DFT results

With HSE06 + SOC, we obtain for AlAs/AlAs0.875P0.125 on GaAs(001) a CBO (AlAs$_{0.875}$P$_{0.125}$ − AlAs) of -0.0511 eV, a VBO (AlAs − AlAs$_{0.875}$P$_{0.125}$) of 0.0534 eV, a calculated band gap of AlAs of 1.97 eV and a calculated band gap of AlAs$_{0.875}$P$_{0.125}$ of 1.97 eV.